With r2SCAN+rVV10, we obtain for Ta in an interstitial position (Ta_i) in rock salt PbSe (remark: the spin is unsure; a lower state may be missing) a unpaired electrons (charge +5) of 0.0, a unpaired electrons (charge +4) of 1 and a local moment on the Ta atom (charge +4, in its PAW sphere) of 0.30 μB.

With RPBE on rescaled r2SCAN geometries, we obtain for a freestanding 0.7-nm-thick (112)-oriented thin film of Al-Hf compound Al3Hf (space group I4/mmm, #139) (D022 structure, 3 atomic layers, 300 K, current along [11-1]) (remark: not checked against measurements) a ballistic conductance per width of 3.96 G₀/nm, a ballistic conductance per cross-sectional area of 0.429 ×10¹⁵ S/m², a ratio to the bulk's ballistic conductance per area of 0.906 and a ratio to the bulk's conductivity (at the same constant relaxation time) of 0.503.

With HSE06-D3(BJ)//r2SCAN+rVV10 with a ωB97M-V cluster correction, we obtain for the reaction N-H* + SiH2(NEt2)2 → N-SiH2(NEt2)* + HNEt2 (first ligand exchange) on α-cristobalite SiO2(101) with NH2 at an areal density of 4.9 × 10¹⁴ cm⁻² (1.63 nm² cell) (remark: not checked against measurements; the surface is metastable, as it has a lower form) an adsorption energy before reaction (negative if bound) of -0.96 eV, a reaction energy (from the separated reactants to the separated products) of -0.47 eV, a reaction energy (from the separated reactants to the adsorbed products, before desorption) of -0.87 eV and a desorption energy of the gaseous product of 0.40 eV.

Calculations on the reaction 5 TiCpCl3(g) + 23 SiH4(g) → Ti5Si3(s) + 5 cyclo[CH(SiH3)CHCHCHCH](g) + 15 SiH3Cl(g) + 16 H2(g) with ωB97M(2) with measured sublimation enthalpies and rev-vdW-DF2's formation energy of the solid (remark: the same calculation in ωB97M-V missed its lab check) yield a reaction enthalpy at 298 K of 4.36 eV.

With rev-vdW-DF2, we obtain for the reaction Al(CH3)3Cl* → Al(CH3)2Cl* + CH3* on Al/Cu-terminated η2-CuAl(001) (axes b < c < a) (remark: this method puts whole depositions too far uphill) a reaction energy (each species adsorbed separately) of -0.71 eV.

Calculations on Mo on the Si site (Mo_Si) in ZrSiO4 (space group I4_1/amd, #141) (in the growth that favours it most, with chemical potentials relative to the elements of -2.09 eV for Mo and -5.06 eV for Si) with r2SCAN with HSE06 band edges (remark: an unsure finite-size correction; not checked against measurements) yield a formation energy with Fermi level at valence band top (charge -4) of 26.06 eV.

Calculations on Co on Hf's site in HfSiO4 (space group I41/amd) (charge -2, spin 3/2, about Cs symmetry, nucleus: Co with 6 O at 2.05 to 2.33 Å, part of the defect and with the most spin) with PBEsol on HSE06 geometries (remark: not checked against measurements) yield a quadrupole coupling eQVzz/h of ⁵⁹Co of -92.6 MHz.

Calculations on one Cd atom on a free-standing GaS monolayer missing one S atom from its upper face with r2SCAN+rVV10 (remark: not checked against measurements) yield a barrier to pass through the sheet from where it lands (from above) of 2.01 eV and a barrier to pass through the sheet from where it lands (from below) of 1.85 eV.

Calculations on an O atom (bonded to 2 Ga and 1 Zn; 3.18 Å from the defect) at interstitial H (charge -1; as a hydroxyl; nearest metals Zn at 2.6 Å, Ga at 2.6 Å, Zn at 2.7 Å, Zn at 2.8 Å and Ga at 2.9 Å) in amorphous Ga-Zn oxide (Ga:Zn = 1:1) with r2SCAN meta-GGA (remark: not checked against measurements; a learned potential made the glass; metals trap two of the electrons; without the cell's charged background, about 0.2 eV higher per unit of positive charge; with the core hole its sign may differ) yield an initial-state O 1s binding-energy shift (relative to its element's mean in the defect-free film) of -0.31 eV and an initial-state O 1s binding-energy shift (relative to the same atom without the defect) of -0.33 eV.

Calculations on the ligand transfer F* + SOCl2 → Cl* + SOFCl, which hands Cl to the added Al atom (originally bonded to 5 F) on α-AlF3(01-12) with a single AlF3 ad-unit (1.92 nm² cell) with r2SCAN+rVV10 yield a zero-point correction to the activation barrier (from the adsorbed state) of -0.05 eV, a zero-point correction to the transition-state energy (relative to the separated reactants) of 0.00 eV, a zero-point correction to the adsorption energy before reaction of 0.04 eV and a zero-point correction to the reaction energy (from the separated reactants to the separated products) of -0.01 eV.

With rev-vdW-DF2, we obtain for SiH4* dissociation to SiH3* + H* on the (10-12) face of Si-terminated TaSi2 carrying 3.9 N(CH3)2 per nm² (1.53 nm² cell) (remark: the layer rearranges into a higher form than its reference, and a lower one may exist) a Si-H distance in the transition state (breaking bond) of 2.09 Å, a magnitude of the transition state's imaginary frequency (rigid slab) of 487 cm-1, a net Bader charge on the adsorbate in the transition state of -0.67 e and a zero-point correction to the forward barrier of -0.06 eV.

Calculations on N on C's site with added H near the interface of nitrided SiO2 on the polar faces of 4H-SiC (1.4 Å into the 4H-SiC from interface 1, the Si face, (0001), of 4H-SiC against nitrided SiO2) with r2SCAN meta-GGA (remark: one site in one model; its depth differs with its charge; this method missed its lab check) yield a N-H bond length (charge state +2) of 1.037 Å, a harmonic N-H stretch wavenumber (charge state +2) of 3167 cm-1, an anharmonic N-H stretch wavenumber (charge state +2) of 2950 cm-1, a harmonic N-D stretch wavenumber (charge state +2) of 2314 cm-1 and an anharmonic N-D stretch wavenumber (charge state +2) of 2199 cm-1.

Calculations on an O atom (bonded to 2 Ga and 1 Zn; 3.08 Å from the defect) at an O vacancy holding one H (charge -1; as H on metal; the missing O was bonded to 1 In, 2 Ga and 1 Zn; nearest metals Ga at 1.6 Å, Ga at 1.8 Å, Zn at 2.5 Å, In at 2.8 Å and Ga at 3.3 Å) in amorphous In-Ga-Zn oxide (In:Ga:Zn = 2:3:1) with HSE06 on r2SCAN geometries (remark: such values missed their lab check; a learned potential made the glass; metals trap two of the electrons, and in HSE06 such forms are almost never as stable as charge +1) yield a quadrupole coupling C_Q of ¹⁷O of 5.19 MHz.

Calculations on an O atom (bonded to 1 In and 2 Ga at 1.84 to 2.11 Å) in amorphous In-Ga-Zn-O (In:Ga:Zn = 1:4:1) (defect-free, quenched sample 4) with r2SCAN meta-GGA (remark: such values missed their lab check; a learned potential made the glass) yield a quadrupole coupling C_Q of ¹⁷O of 6.21 MHz and a field-gradient asymmetry η of 0.07.

With r2SCAN meta-GGA, we obtain for an O atom (bonded to 3 In and 1 Ga; to 2 In and 1 Ga without the defect; 3.05 Å from the defect) at an O vacancy with one H 3.4 Å away (charge -1; as H on metal; the missing O was bonded to 3 In and 1 Ga; the metals nearest to the vacant site are In at 1.5 Å, In at 2.0 Å, Ga at 2.2 Å, In at 3.3 Å and Ga at 3.6 Å) in amorphous oxide of In and Ga in the atomic ratio 1:1 (remark: not checked against measurements; a learned potential made the glass; metals trap two of the electrons, and in HSE06 such forms are almost never as stable as charge +1; without the cell's charged background, about 0.2 eV higher per unit of positive charge; with the core hole its sign may differ) an initial-state O 1s binding-energy shift (relative to its element's mean in the defect-free film) of 0.35 eV and an initial-state O 1s binding-energy shift (relative to the same atom without the defect) of 0.38 eV.

With HSE06 hybrid DFT, we obtain for O in an interstitial position (O_i) in zinc blende CdTe (in the lowest form on its migration path) (remark: a rival form or path lies close; not checked against measurements) a relaxation volume (charge 0) of 15.7 Å³.

Calculations on the band of the bend of OH bonded to two Hf (mixed with the Hf-O stretch of OH bonded to two Hf; the 4th highest in wavenumber of 4 such; one mode per cell) at the reacting site after the step O-HfCl3* + H2O → O-HfCl2(OH)* + HCl (earlier: HfCl4 binds at O-H and loses Cl as HCl) on hydroxylated monoclinic HfO2(-111), with 2.3 terminal OH and 2.3 bridging OH per nm² (1.3 nm² cell) with r2SCAN+rVV10 (remark: such values missed their lab check in r2SCAN+rVV10; the product may have lower forms) yield a harmonic wavenumber of 487 cm-1 and a harmonic wavenumber with D in place of H of 385 cm-1.

With r2SCAN meta-GGA, we obtain for an O atom (bonded to 2 In and 2 Zn; 3.02 Å from the defect) at interstitial H (charge +1; as a hydroxyl; nearest metals Zn at 2.4 Å, Zn at 2.5 Å, In at 2.6 Å, Zn at 2.6 Å and Zn at 3.0 Å) in amorphous oxide of In and Zn in the atomic ratio 2:1 (remark: not checked against measurements; a learned potential made the glass; without the cell's charged background, about 0.2 eV higher per unit of positive charge; with the core hole its sign may differ) an initial-state O 1s binding-energy shift (relative to its element's mean in the defect-free film) of 0.27 eV and an initial-state O 1s binding-energy shift (relative to the same atom without the defect) of -0.03 eV.

With rev-vdW-DF2, we obtain for Al(MeCp)(CH3)2 adsorbed on Al-terminated D023-ZrAl3(110) (remark: this method missed its lab check; some starts fell apart, so it may be short-lived) an adsorption energy (negative if bound) of -1.58 eV and a formation energy (against Al(s), CH4(g) and H2(g)) of 6.03 eV.

Calculations on vanadium (V, which isn't a vacancy) on Si's site next to a vacancy of C in 4H-SiC (space group P63mc) (on the hexagonal site of C and the hexagonal site of Si, net spin 0 μB at charge -1 and 1 μB at charge -2, in a metastable form at charge -2) with DD-r2SCAN yield a mass-weighted displacement ΔQ between the charge states (-1/-2) of 0.78 amu^½ Å and a largest displacement of an atom between the charge states (-1/-2) of 0.08 Å.

With DD-PBE0 on HSE06 geometries, we obtain for a Ge–Si defect pair (Ge_Al–Si_Al) in sapphire (Al2O3) (charge +1, spin 1/2, about C1 symmetry, nucleus: Si with 6 O at 1.73 to 1.88 Å, part of the defect, 3.69 Å from the atom with the most spin) (remark: this charge is never the stable one) a net spin on the atom (in its Voronoi cell) of 0.004 electrons.

Calculations on O on Se's site next to interstitial H in 2H-WSe2 (space group P63/mmc) (2H polytype, at the measured lattice, charge +1, C3v symmetry, local vibrational mode: the highest of 4, mainly a stretch of O-H) with DFT (PBEsol) yield a harmonic wavenumber of 3484 cm-1.

Calculations on initially clean GaAs(110) after adsorption of 11.8 Br atoms per nm² (1.35 nm² cell) with r2SCAN+rVV10 (remark: a rebuilt layer, which a real surface needn't reach; this method missed its lab check on level shifts) yield a shift of the vacuum level from the unmodified surface (against the potential deep in the slab) of 0.74 eV.

With rev-vdW-DF2//r2SCAN+rVV10, we obtain for the removal of one surface atom as SiF4(g) on reconstructed C54 TiSi2(001) slab with 7.7 F per nm² adsorbed (1.57 nm² cell) (remark: not checked against measurements; a rebuilt layer, which a real surface needn't reach; an upper bound) a removal energy (at the easiest site found, with any ligands taken from the surface) of 0.53 eV.